Calculated properties

[HSE06 ΔSCF on r²SCAN geometries] rock-salt magnesium oxide, Ga_Mg–Sc_Mg center, charge 0, atom: Ga with 6 O at 2.13 to 2.47 Å, part of the defect (remark: such values missed their lab check, which had only other elements): Ga 2p binding energy minus that of gallium substituting for magnesium in charge state +1 = -2.18 eV
[LAK ΔSCF on r²SCAN geometries] amorphous InGaZnO4 of low density (5.53 g/cm³), Ga atom (with a share of the trapped electrons; neighbours O at 1.87, 1.91 and 1.92 Å; nearest metal Zn at 2.49 Å; 1.89 Å from the defect) at an O vacancy holding one H (charge -1; as H on metal; the missing O was bonded to 1 Ga and 2 Zn; nearest metals Zn at 1.2 Å, Zn at 1.8 Å, Ga at 1.9 Å, Zn at 3.3 Å and Ga at 3.8 Å) (remark: not checked against measurements; a learned potential made the glass; it may ionize in a larger cell; metals trap two of the electrons, and in HSE06 such forms are almost never as stable as charge +1; without the cell's charged background, about 0.2 eV higher per unit of positive charge): Ga 2p BE shift vs. mean Ga BE of the defect-free film = -1.25 eV
[r²SCAN ΔSCF on HSE06 geometries] (1-100) GaN capped with SiO2, Ga atom (bonded to 1 O at 1.81 Å and 3 N at 1.85 to 2.00 Å; 1.8 Å from the defect's centre; 0.8 Å into the GaN from the interface) at an N dangling bond (backed by three Ga) (charge -1; 0.8 Å into the GaN from the interface) in a stack (remark: atoms' shifts narrowly missed their lab check; one small model of the interface): shift in the gallium 2p core-electron binding energy from its mean inside the pristine GaN = -1.06 eV
[HSE06 ΔSCF] amorphous In3GaZn2O8 with an amorphous Al2O3 overlayer, Ga atom (bonded to 3 O at 1.89 to 1.92 Å and 1 In at 2.71 Å; 1.8 Å from the defect's centre; 1.2 Å into the amorphous In3GaZn2O8 from the interface) at an O vacancy (charge 0; 1.1 Å into the amorphous In3GaZn2O8 from the interface) in a stack (remark: atoms' shifts narrowly missed their lab check; one small model of the interface; includes a wider rearrangement of the stack; atoms move off their sites): change in the same atom's Ga 2p binding energy on introducing the defect = -0.64 eV